Simulation summary

Formula	Symmetry	System	Functional	Result
MgYPd4	F-43m	-	HSEsol	DOS near EF (about ±0.2 eV) 0.326 states/eV per atom; GH 51.79 GPa; Young's modulus (Voigt–Reuss–Hill average) 138.0 GPa; C11 190.0 GPa; C12 110.1 GPa; C44 61.60 GPa
orthorhombic HfTi2Mo	Immm	using the HfTi2Cr cell parameters	HSE06 hybrid DFT	DOS near EF (about ±0.2 eV) 0.708 states/eV per atom; mean Fermi speed 4.018 10⁵ m/s
cubic Ti3Ir	Fm-3m	-	DFT-LDA	DOS near EF (about ±0.2 eV) 1.428 states/eV per atom; mean Fermi speed 3.392 10⁵ m/s
trigonal LaNi2As2	P-3m1	using the SrNi2As2 cell parameters	AM05	DOS near EF (about ±0.2 eV) 0.675 states/eV per atom
rhombohedral SrTiN2	R-3m	-	WC	DOS near EF (about ±0.2 eV) 0.059 states/eV per atom
tetragonal VZrCN	I4_1md	using the VNbCN cell parameters	r2SCAN meta-GGA	DOS near EF (about ±0.2 eV) 0.531 states/eV per atom
rhombohedral CaLa2Ir	R3m	-	r2SCAN meta-GGA	DOS near EF (about ±0.2 eV) 0.981 states/eV per atom; mean Fermi speed 3.188 10⁵ m/s
tetragonal ScAg5	P4/mmm	-	PBEsol+SOC	DOS near EF (about ±0.2 eV) 0.427 states/eV per atom
AlB2-type ZrB2	P6/mmm	+4.5% shear strain between [0001] and [1-100]	SCAN	DOS near EF (about ±0.2 eV) 0.104 states/eV per atom; energy relative to the unstrained structure 16.73 meV per atom; shear stress 11.67 GPa
cubic MgScCuZn	F-43m	-	HSE06 hybrid DFT	DOS near EF (about ±0.2 eV) 0.429 states/eV per atom; mean Fermi speed 6.372 10⁵ m/s
MgCuGa	I4mm	on the lattice of MgPdGa	r2SCAN meta-GGA	DOS near EF (about ±0.2 eV) 0.328 states/eV per atom; mean Fermi speed 9.509 10⁵ m/s; direction-averaged Drude plasma frequency 7.992 eV; in-plane Drude plasma frequency 8.518 eV; Drude plasma frequency for light polarized along c 6.820 eV; direction-averaged resistivity scaling figure of merit (ρ0λ) 9.119 10⁻¹⁶ Ω m²
V2B3	Cmcm	+3% uniaxial strain along [100]	AM05	DOS near EF (about ±0.2 eV) 0.416 states/eV per atom
tetragonal HfAu4	I4/m	under uniaxial strain of +0.5% in the [001] direction	r2SCAN meta-GGA	DOS near EF (about ±0.2 eV) 0.261 states/eV per atom
cubic ordered Hf0.5Zr0.5Mn2	F-43m	-	PBEsol+SOC	DOS near EF (about ±0.2 eV) 1.080 states/eV per atom; highest spin magnetic moment among all atomic sites 0.775 μ_B; largest orbital moment magnitude on any atom 0.010 μ_B
tetragonal TiVPd2Si4	P4/mmm	-	LAK	DOS near EF (about ±0.2 eV) 0.560 states/eV per atom
tetragonal TaWIr6	P4/mmm	-	HSE06 hybrid DFT	DOS near EF (about ±0.2 eV) 0.317 states/eV per atom